Calculated properties

At the r2SCAN+U shifted to the HSE06 gap level, Mn7(HPO4)4(PO4)2 [P-1] shows an onset of direct absorption at 1 per μm of 5.96 eV, a calculated onset above band gap of 1.16 eV, an onset of direct absorption at 10 per μm of 7.42 eV, a direct absorption at 589 nm of 0.00 per μm and an efficiency of an ideal solar cell 0.5 μm thick by direct absorption of 0.0 %.
At the HSE06 hybrid DFT level, Na2SrMnI6 [R3, no. 146] shows a calculated band gap of 4.43 eV.
According to r2SCAN+rVV10 shifted to the HSE06 gap, Rb2Mg3GeAs4 [C222] has a refractive index at 589 nm (along a) of 2.85, a refractive index at 589 nm (along b) of 2.58 and a refractive index at 589 nm (along c) of 2.80.
According to r2SCAN meta-GGA, ScTa2O6 [P321] has a density of 8.05 g/cm³.
At the r2SCAN meta-GGA level, HfRhPtAl [I-4m2, no. 119] shows a resistivity times mean free path along worst axis of 57.1 ×10⁻¹⁶ Ω m².
According to HSE06 hybrid DFT, CoSnF6·6H2O [P-1] has a sizes of the largest moments within atomic spheres (Co) of 2.66 μB.
According to r2SCAN+U, Cu2SbF8 [C2/m, no. 12] has a nearest neighbours (Sb–F) of 1.89 Å and a nearest neighbours (Cu–F) of 1.97 Å.
At the r2SCAN meta-GGA level, HfZn2In [P4/mmm, no. 123] shows a field gradient Vzz (Hf) of -5.15 ×10²¹ V/m², a field gradient's asymmetry (Hf) of 0.00, a quadrupole coupling size (Hf) of 420 MHz, a highest NQR line (Hf) of 89.9 MHz, a field gradient Vzz (Zn) of 5.25 ×10²¹ V/m² and a field gradient's asymmetry (Zn) of 0.14.
At the r2SCAN + spin-orbit coupling level, Al2Se3 [P3m1, no. 156] shows a valence spin splitting of 0.00 meV and a conduction spin splitting of 0.00 meV.
At the r2SCAN + spin-orbit coupling level, Ti2NbFe9 [R-3m] shows a spin magnetisation of 1.31 T.
At the r2SCAN+rVV10 shifted to the HSE06 gap level, C17H11CoN3O4 [Pc, no. 7] shows a refractive index at 589 nm (at 4° from a) of 1.71, a refractive index at 589 nm (along b) of 1.88 and a refractive index at 589 nm (nearly perpendicular to the ab plane) of 1.95.
According to r2SCAN+rVV10, CsRb3K2I6 [C2/m, no. 12] has an electron effective mass of 0.35 electron masses.
According to r2SCAN meta-GGA, MgIn2Sn3 [Cmmm, no. 65] has a unscreened plasma energy of free electrons of 7.33 eV, a least unscreened plasma energy over polarisations of 6.01 eV, a lowest plasmon of 12.33 eV, a plasmonic quality −ε1/ε2 at 633 nm of 1.1, a sunlight absorbed by an opaque piece of 20 % and a daylight through a 10 nm film of 12 %.
According to r2SCAN meta-GGA, Lu4CoB13 [P4/mnc, no. 128] has a reflectance (450 nm) of 35 %, a reflectance (550 nm) of 44 %, a reflectance (633 nm) of 45 % and a reflectance (650 nm) of 45 %.
At the r2SCAN meta-GGA level, ordered Ba0.25Ca0.75Mg2 [R3m, no. 160] shows a unscreened plasma energy of free electrons of 3.57 eV, a least unscreened plasma energy over polarisations of 3.51 eV, a lowest plasmon of 9.62 eV, a plasmonic quality −ε1/ε2 at 633 nm of 2.2, a sunlight absorbed by an opaque piece of 23 % and a daylight through a 10 nm film of 51 %.
According to HSE06 hybrid DFT, SrCuScSe3 [Pnma, no. 62] has a calculated band gap of 1.46 eV.
At the r2SCAN+rVV10 level, BaLaS2 [R-3m] shows a formation energy of -2.43 eV per atom.
According to r2SCAN+rVV10, Na3ThTi2Te6 [C2/m, no. 12] has a volume of 29.1 Å³ per atom.
According to r2SCAN+rVV10, MgSO4·4H2O [P21/c] has a mean Bader charge (Mg) of 1.78 e, a mean Bader charge (H) of 0.64 e, a mean Bader charge (S) of 4.08 e and a mean Bader charge (O) of -1.37 e.
According to r2SCAN+rVV10, Sb3O2S3 [I4/mmm] has a sunlight absorbed by an opaque piece of 57 %, a daylight through a 10 nm film of 39 %, a width of hyperbolic range of 0.00 eV and a mean interband ε2 from 800 to 2500 nm of 12.
According to r2SCAN meta-GGA, RhIr [C2/m, no. 12] has a permittivity at 633 nm (ε1) of -31 and a permittivity at 633 nm (ε2) of 39.
According to r2SCAN meta-GGA, Y6AgGa2 [Immm, no. 71] has an interband ε2 (0.5 eV) of 44, an interband ε2 (0.75 eV) of 48, an interband ε2 (1 eV) of 39, an interband ε2 (1.25 eV) of 29, an interband ε2 (1.5 eV) of 23 and an interband ε2 (2 eV) of 15.
At the r2SCAN+rVV10 level, MgSc6Te8 [Fm-3m, no. 225] shows a reflectance (450 nm) of 40 %, a reflectance (550 nm) of 30 %, a reflectance (633 nm) of 25 % and a reflectance (650 nm) of 24 %.
According to r2SCAN meta-GGA, Na5Sm4Si4O16F [I-4, no. 82] has a mean Bader basin volume (Na) of 8.8 Å³, a mean Bader basin volume (Sm) of 14.6 Å³, a mean Bader basin volume (Si) of 2.8 Å³, a mean Bader basin volume (O) of 15.8 Å³ and a mean Bader basin volume (F) of 12.2 Å³.